DFT results

* ZrO2 in P42/nmc: PBE0 calculated Eg (direct) 6.550 eV [expt.: ZrO2 (tetragonal, P42/nmc): smallest direct gap = 5.87 eV (film, nanostructure, 5 nm layers in Al2O3 nanolaminate, Al2O3 absorption subtracted, optical transmission and reflection)]
* tetragonal YTeBr in P4/nmm, tetragonal, with the lattice vectors of YTeCl: vdW-DF2 calculated Eg (direct) 0.780 eV
* monoclinic Ga₃AlP₂Sb₂ in C2, monoclinic, -3% (100) biaxial strain: DFT-LDA calculated Eg (direct) 1.098 eV
* hexagonal Mo₂SnWS₈ in P6̄m2, hexagonal: HSE06+D3(BJ) calculated Eg (direct) 1.656 eV